* hexagonal Bi2CoY6 (#189): DFT (r2SCAN) energy of the cheapest swap of two unlike atoms 1.40 eV
* cubic Cu3Sb4Y3 (#220): r²SCAN+rVV10 (remark: another defect is cheaper) energy of the cheapest swap of two unlike atoms 5.16 eV
* tetragonal CoHfPt2 (#123): DFT (r2SCAN) energy of the cheapest swap of two unlike atoms 0.50 eV
* FeB-type NiY: DFT (r2SCAN) (remark: another defect is cheaper) energy of the cheapest swap of two unlike atoms 4.22 eV
* monoclinic CdCu2S3SeSn (#8): DFT (r2SCAN) energy of the cheapest swap of two unlike atoms 0.24 eV
* cubic AsTe (#225): r²SCAN+rVV10 energy of the cheapest swap of two unlike atoms 0.15 eV
* tetragonal ErGeTi (#129): DFT (r2SCAN) energy of the cheapest swap of two unlike atoms 1.55 eV
* orthorhombic Ir3Si4 (#62): DFT (r2SCAN) energy of the cheapest swap of two unlike atoms 1.58 eV
* langasite Ba3Fe3NbO14Si2: r²SCAN+U energy of the cheapest swap of two unlike atoms 0.67 eV
* half-Heusler ScNiSb (F-43m): DFT (r2SCAN) (remark: another defect is cheaper) energy of the cheapest swap of two unlike atoms 6.48 eV
* chalcopyrite In0.5Al0.5As, elements: metals: DFT (r2SCAN) energy of the cheapest swap of two unlike atoms 0.16 eV
* orthorhombic N2SnZn (#33): DFT (r2SCAN) energy of the cheapest swap of two unlike atoms 1.14 eV